[RPBE//rev-vdW-DF2] reaction RuCp2* + O* → Ru(cyclo[CCHCHCHCH])(Cp)* + OH* on Ru(0001) precovered with 10.1 O per nm², slab area 1.59 × 10⁻¹⁴ cm² per cell (remark: the clean surface was searched harder than the layer; it binds differently on the clean surface; the clean surface's cell may differ in width): energy of the transition state less that on the clean surface, both relative to the gas = 1.85 eV
[r2SCAN+rVV10//rev-vdW-DF2] reaction MoCp(CO)2(NO)* → Mo(CO)2(NO)* + (Cp)* on Mo(110) precovered with 11.4 H per nm², slab area 1.75 × 10⁻¹⁴ cm² per cell (remark: the same calculation in rev-vdW-DF2 missed its lab check on clean surfaces' barriers; DFT didn't follow the whole path; the clean surface's value is doubtful): energy of the transition state less that on the clean surface, both relative to the gas = 2.52 eV